Within PET-OMat-S (machine-learned potential), the (111) surface of diamond-cubic Ge (Fd-3m) (13.3 Å film, hydrogen-capped) is found to have an E_surf with the bulk solid and H2 molecules as reference states of 0.227 J/m2.